Calculated properties

[r2SCAN+rVV10 with HSE06 band edges] rhombohedral Bi2Te3 [R-3m, No. 166], Sc-on-Bi substitution, chemical potentials referenced to the elemental phases (remark: not checked against measurements): formation energy with Fermi level in mid gap = -2.75 eV, most stable charge with Fermi level in mid gap = 0.00 e
[rev-vdW-DF2 with HSE06 band edges] α-As2Se3, Au-on-As substitution, 3-fold Se-coordinated 4e site, d_avg = 2.43 Å, each μ fixed at its elemental-phase value (remark: not checked against measurements): formation energy with Fermi level in mid gap = 1.46 eV, most stable charge with Fermi level in mid gap = -1 e
[rev-vdW-DF2 with HSE06 band edges] anosovite-type Ta3N5, vanadium-on-Ta substitution, 8f Wyckoff site, 6 N neighbours at a mean 2.09 Å, elemental reservoirs (remark: not checked against measurements): formation energy with Fermi level in mid gap = 1.47 eV, most stable charge with Fermi level in mid gap = 0.00 e
[r2SCAN with HSE06 band edges] trigonal YOF, Ir-on-Y substitution, growth conditions chosen to minimise the dopant's formation energy, chemical potentials of 0 eV (Ir) and -7.77 eV (Y) referenced to the elements (remark: not checked against measurements): formation energy with Fermi level in mid gap = 3.09 eV
[HSE] 1T-HfS2, Co at an interstitial site, chemical potentials referenced to the elemental phases (remark: a lower state may be missing; a hybrid suits this metal reservoir poorly; not checked against measurements): formation energy with Fermi level in mid gap = -0.98 eV, most stable charge with Fermi level in mid gap = 2 e, formation energy with Fermi level at valence band top (charge +2) = -2.85 eV, formation energy with Fermi level at valence band top (charge +1) = -1.88 eV
[r2SCAN with HSE06 band edges] tetragonal PbTiO3 [P4mm], Sc on Pb's site, with the pure elements as reservoirs (remark: not checked against measurements): formation energy with Fermi level in mid gap = -5.04 eV, most stable charge with Fermi level in mid gap = 1 e
[r2SCAN with HSE06 band edges] ordered Ga0.875Al0.125As [F-43m, No. 216], Mo at an interstitial site, chemically ordered alloy, elemental reservoirs (Δμ_i = 0 for all species) (remark: a lower state may be missing; not checked against measurements): formation energy with Fermi level in mid gap = 3.50 eV, most stable charge with Fermi level in mid gap = 1 e
[r2SCAN with HSE06 band edges] ordered Sc0.125Al0.875N [Cm, No. 8], Cl at an interstitial site, chemically ordered alloy, elemental reservoirs (Δμ_i = 0 for all species) (remark: a lower state may be missing; not converged with the cell's size; not checked against measurements): formation energy with Fermi level in mid gap = 4.99 eV, most stable charge with Fermi level in mid gap = 1 e
[rev-vdW-DF2 with HSE06 band edges] zinc-blende CdS [F-43m], Mn on Cd's site, with the pure elements as reservoirs (remark: not checked against measurements): formation energy with Fermi level in mid gap = 0.04 eV, most stable charge with Fermi level in mid gap = 0.00 e
[HSE] rock-salt PbS, Si-on-Pb substitution, chemical potentials referenced to the elemental phases (remark: not checked against measurements): formation energy with Fermi level in mid gap = 0.49 eV, most stable charge with Fermi level in mid gap = 2 e, formation energy with Fermi level at valence band top (charge +2) = -0.31 eV
[r2SCAN+rVV10 with HSE06 band edges] zinc-blende CdTe [F-43m], interstitial Mo, with the pure elements as reservoirs (remark: a lower state may be missing; not checked against measurements): formation energy with Fermi level in mid gap = 3.33 eV, most stable charge with Fermi level in mid gap = 1 e
[r2SCAN with HSE06 band edges] Zn4SeS3 [P-43m], Hf on Zn's site, an ordered alloy, with the pure elements as reservoirs (remark: not checked against measurements): formation energy with Fermi level in mid gap = -0.05 eV, most stable charge with Fermi level in mid gap = 2 e